Simulation summary

- palladium difluoride (P21/c, #14): DFT (r2SCAN) electron mass within layers 4.8 m_e, electron density of states mass 9.8 m_e, effective density of conduction states at 300 K 7.7e+20 per cm³, distance to the next conduction band 0.04 eV, hole mass 4.0 m_e, hole mass within layers 3.8 m_e
- Na3GdCl6 (R3, #146): r2SCAN+rVV10 nearest neighbours (Gd–Cl) 2.66 Å, nearest neighbours (Na–Cl) 2.72 Å
- Rb6O2BrCl (Cmmm, #65): r2SCAN+rVV10 shifted to the HSE06 gap refractive index at long wavelengths 1.66, electronic permittivity 2.76, refractive index at 589 nm 1.73, birefringence at long wavelengths 0.016, birefringence at 589 nm 0.020, onset of direct absorption at 1 per μm 1.92 eV
- Ba3Ga3N5 (P-1, #2): DFT (r2SCAN) elastic constant (C44) 54.5 GPa, elastic constant (C55) 39.8 GPa, elastic constant (C66) 30.9 GPa, elastic constant (C14) -9.8 GPa, elastic constant (C15) 7.8 GPa, elastic constant (C16) -3.5 GPa